crystal, symmetry, method, energy of formation [eV per atom]
In4P2BiSb, Pmm2, r2SCAN, -0.2